ThNpO₂Se₂ (Imma) by DFT (PBEsol) -> maximum site-projected spin moment 3.163 μB, excess enthalpy over a mechanical mixture of P4/nmm NpOSe and P4/nmm ThOSe 45.96 meV atom⁻¹
FeCo4Ni4 (I4/mmm), (001) surface, 3.5 Å film by HSE06 hybrid DFT -> maximum site-projected spin moment 3.496 μB
CoRhF₆(112̄0) surface (R3̄), 12.4 Å thick film by HSE06 hybrid DFT -> maximum site-projected spin moment 3.294 μB
Sr2SnO4 (P4_2/ncm), Re on the Sn site, 1 out of 4 by r2SCAN meta-GGA (remark: doubtful: two programs disagree under PBEsol) -> maximum site-projected spin moment 1.678 μB
K₅AuBi₂ (R3̄m), neutral K vacancy (VK) (next to 6 Bi and 8 K), 32 atoms/cell by r2SCAN meta-GGA -> maximum site-projected spin moment 0.062 μB
USbTe(100) surface (P4/nmm), 8.5 Å thick film by HSE03 -> maximum site-projected spin moment 2.608 μB
Zn₃AsCl₃ (Pm), Ge dopant on an As site (GeAs), 1 in every 4 substituted by r2SCAN meta-GGA -> maximum site-projected spin moment 0.173 μB
LiMnPO₅ (P1̄), neutral Mn vacancy (VMn) (site 2 of 2), 32 atoms/cell by r2SCAN meta-GGA (remark: doubtful) -> maximum site-projected spin moment 2.505 μB
NiV₂O₆(010) surface (Amm2), 5.3 Å thick film by r2SCAN meta-GGA -> maximum site-projected spin moment 1.552 μB
TiMnO₄(100) surface (I4̄m2), 7.4 Å thick film by DFT (PBEsol) -> maximum site-projected spin moment 2.305 μB
La₂Cr₂CSi₂(100) surface (I4/mmm), 4.0 Å thick film by HSE06 hybrid DFT -> maximum site-projected spin moment 3.247 μB
LiSc2NbO6 (R3), Ti substituting for Nb, 1 in 4 by HSE06 hybrid DFT (remark: doubtful: differences from other cells or methods may come from unequal k-meshes, smearings or other settings) -> maximum site-projected spin moment 0.324 μB
H₆PNO₄ (I4̄2d), Si dopant on a P site (SiP), 1 in every 4 substituted by vdW-DF-cx (remark: doubtful: the cell's symmetry or starting geometry may have kept it from a lower structure) -> maximum site-projected spin moment 0.232 μB
pyrite-type GeN₂ (Pa3̄), Nb dopant on a Ge site (NbGe), 1 in every 16 substituted by r2SCAN meta-GGA (remark: doubtful) -> maximum site-projected spin moment 0.548 μB
RbKAuSb (P2₁/m), neutral K vacancy (VK), 32 atoms/cell by r2SCAN meta-GGA (remark: doubtful: the result may have an error that comes from the set-up or the analysis) -> maximum site-projected spin moment 0.089 μB
MnZnF₄(010) surface (P2₁/c), 7.2 Å thick film by SOGGA (remark: not the ground state) -> maximum site-projected spin moment 4.567 μB
MgLa2MnO6 (R-3) by HSE06 hybrid DFT -> maximum site-projected spin moment 2.702 μB
MgV₂O₅ (Cmcm) by mBEEF -> maximum site-projected spin moment 1.081 μB
YbFe₂(101̄0) surface (P6₃/mmc), 8.6 Å thick film by DFT (PBEsol) -> maximum site-projected spin moment 2.252 μB
Zr3O, (11-20) film, about 11 Å thick, with Ti for the outermost Zr by HISS -> maximum site-projected spin moment 1.268 μB
Cu2FeSnS4 (I-42m) by r2SCAN meta-GGA (remark: not the ground state) -> maximum site-projected spin moment 3.318 μB
double perovskite Sr₂CuOsO₆(100) surface, 10.7 Å thick film by r2SCAN meta-GGA -> maximum site-projected spin moment 0.946 μB
Mn₃Fe₄ (R3), Pt dopant on a Fe site (PtFe) (site 2 of 2), 1 in every 20 substituted by DFT (PBEsol) (remark: doubtful) -> maximum site-projected spin moment 2.189 μB
CaP₂N₄ (Cc), Mo dopant on a P site (MoP) (site 2 of 2), 1 in every 8 substituted by DFT-LDA (remark: doubtful: differences from other cells or methods may come from unequal k-meshes, smearings or other settings) -> maximum site-projected spin moment 0.756 μB